crystal & functional & remark & migration barrier of the interstitial N (along [0001]) [eV] & migration barrier of the interstitial N (along [4-510]) [eV] \\
\hline
N diffusion along the Σ7 (21-30)[0001] symmetric tilt grain boundary in hcp Ru & RPBE & the same calculation in r2SCAN missed its lab check & 0.50 & 1.67 \\